First-principles data

| crystal | space group | case | theory | remark | result |
|---|---|---|---|---|---|
| Sc2Ti2O7 | C2/m | - | PET-OMAD-S (machine-learned potential) | - | shear modulus (VRH average) 46.34 GPa; modulus of elasticity (Hill average) 125.0 GPa; highest phonon frequency at q = 0 for the cell used in the calculation 866.8 cm^-1; Poisson's ratio from the Hill-averaged bulk and shear moduli 0.349; polycrystalline longitudinal elastic wave velocity vl 7.584 km/s; isotropic aggregate VS 3.656 km/s |
| cubic CsYbCl₃ | - | - | PBEsol+SOC | without LO-TO splitting | highest phonon wavenumber at q = 0 (without LO–TO splitting) 238 cm^-1 |
| TiNi₂Si₂ | I4/mmm, no. 139 | - | PBEsol | - | electronic density of states near the Fermi level (within about 0.2 eV) 0.765 states/eV per atom; shear modulus (VRH average) 68.02 GPa; modulus of elasticity (Hill average) 181.3 GPa; elastic constant C11 222.0 GPa; elastic constant C12 141.5 GPa; elastic constant C13 154.7 GPa |
| VAu4 | C2/m | - | HSE06 | - | volume 17 Å3/atom |
| LiRhTe₂ | P-3m1, no. 164 | - | PET-OMat-S (machine-learned potential) | - | elastic constant C44 26.03 GPa; Poisson's ratio from the Hill-averaged bulk and shear moduli 0.275; polycrystalline longitudinal elastic wave velocity vl 3.562 km/s; isotropic aggregate VS 1.985 km/s; Debye characteristic temperature from elastic data 234.8 K |
| titanium tetrafluoride | Fdd2, no. 43 | - | HSE06 | - | computed smallest direct gap 6.723 eV |
| TiNi2Al3 | P4/mmm | - | PBEsol | - | min. optical phonon freq. at Γ (imag. as negative) 144.0 cm^-1 |
| ScV2B6 | P6/mmm | - | PBEsol | - | elastic constant C33 441.1 GPa; elastic constant C44 246.4 GPa; Poisson's ratio from the Hill-averaged bulk and shear moduli 0.141; polycrystalline longitudinal elastic wave velocity vl 11.17 km/s; isotropic aggregate VS 7.223 km/s; Debye characteristic temperature from elastic data 1167 K |
| In2GaAlSb2As2 | P1 | - | rev-vdW-DF2 | - | volume 30 Å3/atom |
| KBa₂BiO₅ | Immm, no. 71 | -1% isotropic strain within the (010) plane | MACE-MPA-0 (machine-learned potential) | - | energy difference ΔE with respect to the unstrained lattice 1.835 meV per atom; mean in-plane normal stress in the tension-positive convention -1.498 GPa |
| MnFe₂Pt | R-3m, no. 166 | using the MnFe₂Ni cell parameters | r2SCAN | - | net magnetic moment μ 2.3 Bohr magnetons per atom |
| AgNi₂VS₄ | P-42m, no. 111 | uniaxial [110] strain of -1.2% | r²SCAN+rVV10 | - | electronic density of states near the Fermi level (within about 0.2 eV) 0.540 states/eV per atom; spin polarisation of the electronic states near the Fermi level -95.99 %; largest atomic spin magnetic moment 0.736 μB; energy difference ΔE with respect to the unstrained lattice 0.170 meV per atom; tension-positive uniaxial stress -0.225 GPa |
| RuB | P63/mmc | - | SOGGA | - | heat of formation -0.2 eV per atom |
| Mo₄PdSi₅ | P4/mmm, no. 123 | using the Ru₄PdSi₅ cell parameters | LDA | doubtful | electronic density of states near the Fermi level (within about 0.2 eV) 0.885 states/eV per atom |
| Sc₄YAl₃N₈ | R3m, no. 160 | - | DD-r²SCANH | - | computed smallest direct gap 2.498 eV |
| MgPtO₃ | R3c, no. 161 | - | PBEsol | - | harmonic average of the effective mass of holes over crystal directions 1.656 mₑ; shear modulus (VRH average) 88.39 GPa; modulus of elasticity (Hill average) 230.5 GPa; elastic constant C11 306.9 GPa; elastic constant C12 141.6 GPa; elastic constant C13 155.6 GPa |
| TiMoSi₄ | P4/mmm, no. 123 | - | PBEsol | - | volume 14 Å3/atom |
| YNi2Zn4 | I4/mmm | - | PBEsol | - | electron-phonon resistivity at 300 K 15 uOhm cm |
| chalcopyrite ZnSiSb₂ | - | - | PET-OMAD-S (machine-learned potential) | - | elastic constant C44 40.07 GPa; Poisson's ratio from the Hill-averaged bulk and shear moduli 0.254; polycrystalline longitudinal elastic wave velocity vl 4.228 km/s; isotropic aggregate VS 2.428 km/s; Debye characteristic temperature from elastic data 267.4 K |
| Mg₆GeO₈ | Fm-3m, no. 225 | -4.5% isotropic strain within the (001) plane | r2SCAN | - | computed smallest direct gap 5.429 eV |
| CaAgSb | F-43m, no. 216 | - | PBEsol | - | heat of formation -0.7 eV per atom |
| ScMg₂ | Cmcm, no. 63 | - | PBEsol | - | electronic density of states near the Fermi level (within about 0.2 eV) 0.816 states/eV per atom |
| Cd₂HgZnS₄ | R3m, no. 160 | uniaxial [1-100] strain of +2% | PBEsol | - | min. optical phonon freq. at Γ (imag. as negative) 26.03 cm^-1 |
| CdAl₄As₄Te | R3m, no. 160 | - | r2SCAN | - | heat of formation -0.6 eV per atom |
| AlPSiSe | P3m1, no. 156 | - | MACE-MPA-0+D3(BJ) (machine-learned potential) | without LO-TO splitting | highest phonon wavenumber at q = 0 (without LO–TO splitting) 430 cm^-1 |
| zinc titanium nitride | I-42d, no. 122 | - | PET-MAD-S 1.6 (machine-learned potential) | - | volume 12 Å3/atom |
| Sc₃IrRuTl | I4/mmm, no. 139 | - | PBEsol | - | electronic density of states near the Fermi level (within about 0.4 eV) 0.382 states/eV per atom; shear modulus (VRH average) 61.63 GPa; modulus of elasticity (Hill average) 157.5 GPa; highest phonon frequency at q = 0 for the cell used in the calculation 326.4 cm^-1; mixing energy relative to Sc₃Ru₂Tl and Sc₃Ir₂Tl in the P4/mmm structure -22.89 meV per atom; Poisson's ratio from the Hill-averaged bulk and shear moduli 0.278 |
| Pb₂ZnO₂Br₂ | C2/m, no. 12 | using the Pb₂ZnO₂I₂ cell parameters | HSE06 | - | computed smallest direct gap 3.515 eV |
| Nb2Pt | I4/mcm | -0.8% biaxial strain in the (001) plane | r2SCAN | - | out-of-plane strain ε⊥ for the (001) orientation 0.493 % |
| Na2CdF6 | Fm-3m | - | HSE06 | without LO-TO splitting | highest phonon wavenumber at q = 0 (without LO–TO splitting) 510 cm^-1 |
| MnAlSn | Pnma, no. 62 | - | PET-OMat-S (machine-learned potential) | without LO-TO splitting | highest phonon wavenumber at q = 0 (without LO–TO splitting) 349 cm^-1 |
| Hf2Co3Al | Cmmm | - | PBEsol | - | min. optical phonon freq. at Γ (imag. as negative) 88.20 cm^-1 |